Calculated properties

Compound & Symmetry & Case & Functional & Remark & Result \\
\hline
N1 W1 & Pm-3m & diffusion of interstitial Hf & PBEsol on r²SCAN geometries & not checked against measurements; a lower path may be missing & migration energy for three-dimensional diffusion 6.39 eV; solution energy at the highest saddle point, relative to bulk Hf 4.76 eV \\
Ga1 In1 O4 Zn1 & R3m & La at the Zn position (La$_{\mathrm{Zn}}$), modeled as ordered, q = +1 defects at 1E20/cm³, 300 K, single-mode relaxation-time approximation, no phonon scattering by electrons or holes & r²SCAN + T-matrix and Boltzmann transport & this method missed its lab check on dopants that give free carriers; the defect's scattering is probably a little low; the real, disordered material conducts heat much less well & frequency below which phonons contribute 50% of κ$_{L}$ 2.1 THz; phonon mean free path at 50% cumulative thermal conductivity 52 nm \\
α-cristobalite SiO$_{2}$(101) surface with 4.9 single silanol groups per nm² & - & band of the symmetric C-H stretch of CH2 bonded to C and N (mixed with the symmetric C-H stretch of CH3 bonded to C; one mode per cell) at the reacting site after the step O-H* + SiMe3(NEt2) → O-SiMe2(NEt2)* + CH4, computational cell 1.6 nm² in area & GGA-PBEsol & such values missed their lab check in r2SCAN+rVV10; the product may have lower forms & harmonic wavenumber 2959 1/cm \\
O-terminated TiN(111) (1 ML of O on the sites of the next N layer, with H on one third of the O atoms) & - & Cl atom (in Cl5Si2; bonded to Si; one of 5 alike) of the adsorbed product of the step O-H* + Si2Cl6 → O-Si(SiCl3)Cl2* + HCl (SiCl3 = trichlorosilyl), at a coverage of 1.08/nm² & RPBE ΔSCF on r²SCAN+rVV10 geometries & its lab check passed, but had no case like this; an idealized termination; the product may have lower forms; the hole is probably overscreened in this small cell; a charge-transfer final state, so the main line may lie higher & BE(Cl 2p3/2) relative to the Fermi edge with single-line experimental calibration 200.49 eV \\
ferroelectric LiTaO3 & R3c & Fe on Ta's site & r²SCAN with HSE06 band edges & less sure for a partly filled d or f shell; the host's gap is unsure; this method missed its lab check & trap level E$_{t}$ − E$_{v}$ (4+/2+) 0.99 eV; trap depth E$_{c}$ − E$_{t}$ (4+/2+) 4.45 eV; trap level E$_{t}$ − E$_{v}$ (0/2-) 2.10 eV; trap depth E$_{c}$ − E$_{t}$ (0/2-) 3.33 eV; trap level E$_{t}$ − E$_{v}$ (2-/3-) 4.43 eV; trap depth E$_{c}$ − E$_{t}$ (2-/3-) 1.00 eV \\
amorphous In-Zn oxide (In:Zn = 5:1) & - & O atom (bonded to 4 In; 3.61 Å from the defect) at an O vacancy (charge +2; the missing O was bonded to 3 In; nearest metals In at 2.5 Å, In at 2.6 Å, In at 2.6 Å, In at 3.4 Å and In at 3.4 Å) & LAK on r²SCAN geometries & such values missed their lab check; a learned potential made the glass & ¹⁷O quadrupole coupling constant (C_Q) -2.95 MHz \\
substitutional W on the Si site near the Si(001) surface covered with Si$_{4}$O$_{5}$N$_{2}$ & - & site with 1 N and 3 O neighbors in amorphous Si$_{4}$O$_{5}$N$_{2}$, 1.4 Å away from interface 2 & r²SCAN & one site in one model; one charge is only metastable; includes a wider rearrangement of the stack; its rebonding leaves an atom further out short of a bond; the same calculation in HSE06 missed its lab check & -1/-2 trap level above the silicon valence band edge 1.16 eV \\
an extra F atom in amorphous Cu50Ta50 & - & in one cell, at the highest saddle of the easiest endless path, with nearby atoms Cu 2.04, Ta 2.07, Ta 2.17, Cu 2.25 Å away, without zero-point energy & PBEsol on rescaled r²SCAN geometries & not checked against measurements; for H in metallic glasses such barriers are mostly above the measured ones; a learned potential made the glass & permeability activation energy E$_{Φ}$ per atom referenced to F$_{2}$(g) -0.72 eV; diffusion barrier 1.70 eV \\